DFT results

DFT (PBEsol) run on Ti3Fe4Ga [P4/mmm, tetragonal], (001) in-plane biaxial strain of +1.5% finished: V/N = 12.4 Å³/atom